Simulation summary

When triclinic SrAu<sub>2</sub>SiS<sub>3</sub>Se in P1 is calculated with PBEsol, the calculated direct band gap is 1.288 eV.
When monoclinic Zn<sub>2</sub>Cd<sub>2</sub>STe<sub>3</sub> in C2 is calculated with HSE06, the calculated direct band gap is 1.737 eV.
We ran HSE06 on orthorhombic In<sub>3</sub>GaAs<sub>3</sub>Sb in Pmm2 (at the lattice parameters of In<sub>3</sub>GaP<sub>3</sub>Sb) and found that its calculated direct band gap is 0.511 eV.
We ran HSEsol on monoclinic Cd<sub>2</sub>HgSe<sub>3</sub> in Cc ((001) in-plane biaxial strain of +0.75%) and found that its calculated direct band gap is 0.814 eV, its ΔE vs. the undeformed cell is 0.939 meV/atom and its mean in-plane normal stress in the tension-positive convention is 0.706 GPa.
We ran HSE06 on orthorhombic CrSi<sub>2</sub> in Fddd (ε<sub>biax</sub> = +3% in the (001) plane, all other strains zero) and found that its calculated direct band gap is 0.976 eV, its ΔE vs. the undeformed cell is 29.82 meV/atom and its mean in-plane normal stress in the tension-positive convention is 12.79 GPa. In the lab, unstrained CrSi2 (P6222) shows a smallest direct gap of 0.67 eV (optical absorption).
We ran HSE12s on monoclinic BaCu<sub>2</sub>SiSe<sub>2</sub>Te<sub>2</sub> in C2 and found that its calculated direct band gap is 2.173 eV, its direction-averaged hole mass m<sub>h</sub> (harmonic mean) is 1.290 m₀, its shear modulus (VRH average) is 16.00 GPa, its isotropic Young's modulus in the Voigt–Reuss–Hill (VRH) scheme is 40.96 GPa, its ν<sub>H</sub> is 0.280 and its polycrystalline longitudinal elastic wave velocity v<sub>l</sub> is 3.161 km s⁻¹.
When hexagonal Mg<sub>3</sub>BN<sub>3</sub> is calculated with r2SCAN, the calculated direct band gap is 1.827 eV.
We ran DD-r2SCANH+SOC on SbGaTe3 in P21/m and found that its calculated direct band gap is 0.696 eV.
We ran HSE06 on Pb6S5Te in C2/m and found that its calculated direct band gap is 0.880 eV.
When monoclinic In<sub>2</sub>TaNbO<sub>8</sub> in P2 ((010) in-plane biaxial strain of +0.75%) is calculated with N12-SX, the calculated direct band gap is 5.260 eV.
When orthorhombic Tl<sub>2</sub>PdCl<sub>3</sub>Br in Amm2 (uniaxial strain ∥ [001]: +0.8%) is calculated with DSH+SOC, the calculated direct band gap is 3.862 eV.
We ran CAM-B3LYP on CaZn2O3 in P31m and found that its calculated direct band gap is 6.221 eV.